Simulation summary

aminated m-HfO₂(001) with 3.8 bridging NH₂/nm² and 3.8 bridging OH/nm², reaction N-H* + RuO4 → N-RuO3(OH)* (with one of the surface's N pulled off it and onto the Ru in the product's settled form), 1.06 nm² cell, gas at 10 Pa | transition-state theory on r²SCAN+rVV10 (remark: this method missed its lab check on sticking probabilities; includes a rearrangement of the surface; the product can fall back, so it assumes a further step that takes 1 s; the slab has a lower form) | log10 of the net rate per site in s⁻¹, ignoring competing reactions (150 °C): -5.5 | log10 of the net rate per site in s⁻¹, ignoring competing reactions (250 °C): -4.3 | log10 of the net rate per site in s⁻¹, ignoring competing reactions (350 °C): -3.9 | log10 of the net rate per site in s⁻¹, ignoring competing reactions (450 °C): -4.8
bare Cu(111), reaction Hf(OiPr)4 → C12H27HfO4* + H* (by C-H scission; Hf(OiPr)4 = tetraisopropoxohafnium) at a full inhibitor layer of butanethiol (bound by BuSH → C4H9S* + ½ H2; 6.1 per nm²), 1.48 nm² cell, gas at 10 Pa | transition-state theory on r²SCAN+rVV10 (remark: not checked against measurements; a surface atom is drawn up, over an unknown barrier; from a constrained structure, not a true saddle; the final products' energy is unknown; with estimated vibrations) | log10 of the net rate per site in s⁻¹, ignoring competing reactions (150 °C): -37.9 | log10 of the net rate per site in s⁻¹, ignoring competing reactions (250 °C): -31.3 | log10 of the net rate per site in s⁻¹, ignoring competing reactions (350 °C): -26.8
methylated a-SiO₂ (SiOCH model) with 2.8 Si-CH₃ and 1.4 OH per nm², reaction Co(CO)3(NO) → Co(CO)2(NO)* + CO at a full inhibitor layer of (dimethylamino)trimethylsilane (bound by SiMe3(NMe2) + H* → SiC3H9* + C2H7N; 0.7 per nm²), 1.45 nm² cell, gas at 10 Pa | transition-state theory on HSE06-D3(BJ)//r²SCAN+rVV10 (remark: not checked against measurements; from a constrained structure, not a true saddle; its electronic state is in doubt; one patch of a glass that a learned potential made; the slab may have a lower form; with estimated vibrations) | log10 of the net rate per site in s⁻¹, ignoring competing reactions (150 °C): -8.8 | log10 of the net rate per site in s⁻¹, ignoring competing reactions (250 °C): -7.0 | log10 of the net rate per site in s⁻¹, ignoring competing reactions (350 °C): -5.8
Rh(111) (clean surface), reaction Hf(NMe2)4 → C8H23HfN4* + H* (by C-H scission; Hf(NMe2)4 = tetrakis(dimethylamido)hafnium) at a full inhibitor layer of aniline (bound by aniline → C6H6N* + ½ H2; 3.0 per nm²), 0.99 nm² cell, gas at 10 Pa | transition-state theory on rev-vdW-DF2//r²SCAN+rVV10 (remark: not checked against measurements; a product has no bond to the surface, and might desorb; assumes that the H is carried off; its electronic state is in doubt; r2SCAN+rVV10's magnetism here may be an artefact; with estimated vibrations) | log10 of the net rate per site in s⁻¹, ignoring competing reactions (150 °C): -7.9 | log10 of the net rate per site in s⁻¹, ignoring competing reactions (250 °C): -7.7 | log10 of the net rate per site in s⁻¹, ignoring competing reactions (350 °C): -7.5